Calculated properties

## LiNbRhGa in F-43m
LDA results
cell volume per atom: 13.7 Å3/atom

## InAlN2 in Pmn21, -1.6% uniaxial strain along [010]
PBEsol results
cell volume per atom: 12.6 Å3/atom